DFT results

Calculations on potassium chromium oxide (KCr3O8) [P-3m1] with r²SCAN yield a ρ of 2.99 g/cc and an atomisation energy per atom of 4.88 eV/atom. Calculations on lanthanum lead selenide (La5Pb3Se) [P6_3/mcm] with r²SCAN yield a maximum local moment m_max of 0.19 Bohr magnetons, a magnetic polarization J of 0.04 T, a magnitude of the spin polarisation P at the Fermi energy of 80 % and a lowest energy among non-FM spin configurations, referenced to FM of 13 meV per magnetic atom. With r²SCAN, we obtain for barium lanthanum thorium oxide (Ba2La2Th2O9) [C2/m] an E_f of -3.54 eV/atom. With r²SCAN, we obtain for AlBO3 [C2/c] a ρ of 3.81 g/cc, an energy relative to the most stable decomposition products of 50 meV/atom and an atomisation energy per atom of 6.57 eV/atom. With HSE, we obtain for potassium thallium lead sulfide (KTlPb2S3) [C2/m] a theoretical E_g^dir of 1.81 eV. Calculations on Cs2RhH5 [Fmm2] with r²SCAN yield a ρ of 3.46 g/cc and an atomisation energy per atom of 2.55 eV/atom. Calculations on CsAgCd2Te3 [P42/mmc] with r2SCAN+rVV10 yield an E_f of -0.59 eV/atom. Calculations on BaSrCrRuO6 [F-43m] with r²SCAN yield a cell volume per atom of 12.2 Å^3/atom. With r²SCAN, we obtain for the Lu-Mg-Au compound LuMgAu2 [Fm-3m] a ρ of 12.56 g/cc, an energy relative to the most stable decomposition products of -27 meV/atom, an atomisation energy per atom of 4.02 eV/atom and a density of states at the Fermi energy of 0.42 per eV per atom. Calculations on barium hafnium telluride (BaHfTe3) [Pnma] with r2SCAN+rVV10 yield a cell volume per atom of 33.2 Å^3/atom. With r²SCAN, we obtain for manganese iron gallium sulfide (Mn3FeGaS6) [P6_3] a cell volume per atom of 22.0 Å^3/atom. With r2SCAN+rVV10, we obtain for sodium titanium fluoride (NaTiF5) [P2_1/m] a ρ of 2.93 g/cc and an atomisation energy per atom of 4.99 eV/atom. Calculations on Sr2BC2N2(CN) [Cm] with r²SCAN yield an E_f of -0.40 eV/atom. With r2SCAN+rVV10, we obtain for HgTi2N2Cl4 [P2_1/c] a bulk modulus K of 34 GPa. With r²SCAN, we obtain for Ba2Ca(BO3)2 [R-3m] a r2SCAN electronic dielectric constant of 3.24. Calculations on the Ta-Mo-Be compound TaMoBe4 [F-43m] with r²SCAN yield a cell volume per atom of 10.9 Å^3/atom. Calculations on lithium manganese oxide (LiMn3O6) [Cm] with r²SCAN yield a net magnetization of 0.00 μB per atom. Calculations on Ta2WOsGe2 [C2] with r²SCAN yield an E_f of -0.18 eV/atom. With r²SCAN, we obtain for cesium neptunate [I4/mmm] a ρ of 6.58 g/cc, an energy relative to the most stable decomposition products of -104 meV/atom and an atomisation energy per atom of 5.14 eV/atom. Calculations on KVHCl2 [Cmcm] with HSE yield a theoretical energy band gap of 4.11 eV. Calculations on Cr2B2O5 [P-1] with r2SCAN+U yield a ρ of 3.64 g/cc. Calculations on MnTcO3 [R32] with HSE yield an E_f of -1.71 eV/atom. With r2SCAN+rVV10, we obtain for barium niobium telluride (Ba2NbTe4) [P2_1/m] an E_f of -1.28 eV/atom. Calculations on sodium lutetium chloride (NaLuCl4) [P2/c] with HSE yield a theoretical energy band gap of 6.41 eV.